First-principles data

formula; space group; functional; result
Al2 Mo1 O6; P4_2/mcm; r²SCAN; "crystal density 4.48 g/cc; energy above the convex hull of competing phases 161 meV per atom; cohesive energy 5.93 eV per atom"
ordered FeSn0.5Ge0.5; P6/mmm; r²SCAN; "crystal density 7.68 g/cc; energy above the convex hull of competing phases 99 meV per atom; cohesive energy 4.07 eV per atom; total DOS at the Fermi energy 0.45 per eV per atom"
MgW2CoP4; R3m; r²SCAN+rVV10; "crystal density 7.86 g/cc; energy above the convex hull of competing phases 93 meV per atom; cohesive energy 5.19 eV per atom; total DOS at the Fermi energy 0.38 per eV per atom"
As3 In4 K1; P-3m1; r²SCAN+rVV10; "crystal density 5.11 g/cc; energy above the convex hull of competing phases 69 meV per atom; cohesive energy 2.92 eV per atom; total DOS at the Fermi energy 0.12 per eV per atom"